Computed values

| crystal | symmetry | method | remark | formation energy [eV atom⁻¹] |
|---|---|---|---|---|
| Ge2SbGaS5 | P3m1 | MACE-MPA-0 (machine-learned potential) | doubtful: it includes the strain energy of another functional's geometry | -0.27 |